First-principles data

| Crystal | Symmetry | Theory | Mean distance from the P site to its 9 nearest neighbours [Å] |
|---|---|---|---|
| NiP2S4 | C2/m | DFT (PBE) | 2.736 |